Calculated properties

ZrAgKTe3 (P21/m) / Boltzmann equation in the hybrid HSE06 / wave-like tunneling fraction of κL at 300 K from the Boltzmann transport equation with HSE06: 13.34 % / HSE06 Boltzmann-transport lattice thermal conductivity anisotropy (highest/lowest direction) at 300 K: 4.49 / lattice thermal conductivity along the least conductive direction at 300 K (BTE, HSE06): 0.33 W/m-K / mean relative phonon linewidth at 300 K (BTE, HSE06): 3.93 % / κl,avg (HSE06, T = 300 K): 0.90 W/m-K
In2Sn (C2/m) / DFT-r2SCAN / intermediate principal plasma energy normalized to the largest: 1 / total solar absorptance of a smooth, flat surface: 12 % / −ε1/ε2 at 1550 nm: 2.47 / 1550 nm reflectivity: 95 % / difference in reflectivity between polarization directions at a wavelength of 1550 nm: 1 points